DFT results

1. HfZrSn2S8 (P3m1): PBE+D3(BJ) a-axis length 3.641 Å, c-axis lattice parameter 23.30 Å, density ρ 4.739 g/cc, average nearest-neighbor distance ⟨d_NN⟩ 2.563 Å, distance from hafnium to the closest atom in its first coordination shell 2.544 Å, maximum first-shell bond length around hafnium 2.546 Å
2. Co3 Pd1 (R3̄m): GGA-PBEsol a-axis length 2.556 Å, c-axis lattice parameter 24.63 Å, density ρ 10.12 g/cc, average nearest-neighbor distance ⟨d_NN⟩ 2.459 Å, distance from palladium to the closest atom in its first coordination shell 2.556 Å, maximum first-shell bond length around palladium 2.631 Å